Formula, Symmetry, Theory, Calculated band gap [eV]
Ba3GeO5, I4/mcm, HSE, 4.55